Computed values

DFT (r2SCAN) run on calcium ferrite-type NaRh2O4 (remark: the magnetic order is undecided) finished: maximum local magnetic moment = 0.27 μ_B, saturation magnetisation μ_0M_s = 0.16 T, Fermi-level spin polarization magnitude = 46 %, energy change from FM to the most stable non-FM ordering = 2 meV per magnetic atom